Simulation summary

transition-state theory on rev-vdW-DF2//r²SCAN+rVV10 gives the reaction Ru(tmm)(CO)3 → Ru(tmm)(CO)2* + CO (Ru(tmm)(CO)3 = tricarbonyl(trimethylenemethane)ruthenium) at a full inhibitor layer of trimethoxy(propyl)silane (bound by Si(nPr)(OMe)3 + H* → SiC5H13O2* + CH4O; 2.8 per nm²) on amorphous SiO2 surface bearing 4.1 OH groups per nm² (1.45 nm² slab cell, gas phase at 10 Pa) (remark: not checked against measurements; a structure isn't fully relaxed; from a constrained structure, not a true saddle; one patch of a glass that a learned potential made; the final products' energy is unknown; the slab has a lower form; with estimated vibrations) a log10 of the net rate per site in s⁻¹, ignoring competing reactions (150 °C) of -77.3, a log10 of the net rate per site in s⁻¹, ignoring competing reactions (250 °C) of -62.8 and a log10 of the net rate per site in s⁻¹, ignoring competing reactions (350 °C) of -53.0. transition-state theory on HSE06-D3(BJ)//r²SCAN+rVV10 gives the reaction [C11H19O2]* + RuO4 → [C11H19O2]O2RuO2* at a full inhibitor layer of 2,2,6,6-tetramethyl-3,5-heptanedione (enol) (bound by Hthd + NH2* → C11H19O2* + NH3; 1.7 per nm²) on a-Si3N4 with 4.3 NH2/nm² and 4.3 NH/nm² (1.16 nm² slab cell, gas phase at 10 Pa) (remark: not checked against measurements; its edge-sharing tetrahedra may be unusually reactive; its electronic state is in doubt; one patch of a glass that a learned potential made; the product can fall back, so it assumes a further step that takes 1 s; the slab has a lower form; with estimated vibrations) a log10 of the net rate per site in s⁻¹, ignoring competing reactions (150 °C) of -7.3, a log10 of the net rate per site in s⁻¹, ignoring competing reactions (250 °C) of -5.9 and a log10 of the net rate per site in s⁻¹, ignoring competing reactions (350 °C) of -5.0.